Computed values

Q: What does DFT-r2SCAN give for tetragonal ScHf4N4 (No. 87)?
A: The width of the hyperbolic range of photon energy is 0.00 eV, the chroma C* is 6, the lightness L* is 84, the redness a* is -3, the yellowness b* is 5 and the least plasma energy over polarisations is 3.94 eV.

Q: What does r2SCAN+rVV10 give for Ti2Ni2Sn (P42/mnm)?
A: The width of the hyperbolic range of photon energy is 0.00 eV, the chroma C* is 3, the lightness L* is 80.2, the redness a* is 1, the yellowness b* is 3 and the least plasma energy over polarisations is 1.85 eV.

Q: What does DFT-r2SCAN give for B20 manganese monosilicide?
A: The width of the hyperbolic range of photon energy is 0.00 eV, the chroma C* is 3, the lightness L* is 75, the redness a* is -3, the yellowness b* is 2 and the least plasma energy over polarisations is 2.86 eV.

Q: What does DFT-r2SCAN give for orthorhombic Fe7Ni5 (No. 65)?
A: The width of the hyperbolic range of photon energy is 0.00 eV, the chroma C* is 2, the lightness L* is 82, the redness a* is -1, the yellowness b* is 2 and the least plasma energy over polarisations is 6.24 eV.